rev-vdW-DF2//r2SCAN+rVV10 run on α-cristobalite SiO2(101) with 4.9 single silanols per nm², reaction O-Ru(C5H5)* + H2O → O-Ru(OH)* + CpH (co-reactant's ligand exchange; following O-H* + RuCp2 → O-Ru(C5H5)* + CpH; the grafted Ru is bonded to one O and one OH of the surface), 1.63 nm² cell (remark: r2SCAN+rVV10 missed its lab check on barriers; a lower path may exist; a spin crossing wasn't calculated) finished: energy barrier measured from the adsorbed state = 1.20 eV, transition-state energy relative to the separated reactants = 0.29 eV, barrier for the back reaction out of an intermediate = 0.46 eV, overall energy barrier including desorption (largest rise from any state to a later one) = 3.49 eV